DFT results

Within transition-state theory on rev-vdW-DF2//r²SCAN+rVV10 (no better than guessing on published processes), the initial uptake of tricarbonyl(trimethylenemethane)ruthenium after the inhibitor aniline (100 Pa; a layer with a one-molecule gap in each cell wherever it stays) on bare W(110) versus amorphous SiO2 with 4.1 OH per nm² (precursor at 10 Pa) (remark: this method missed its lab check on sticking probabilities; first steps on ideal surfaces, not a film's selectivity; one patch of a glass that a learned potential made; the reference surface relaxed to a lower form; the slab has a lower form; this approach missed its lab check on selectivity; uptake on W(110) may be too high) is found to have a base-10 logarithm of the uptake rate on W(110) relative to SiO2 at 150 °C of 8.7.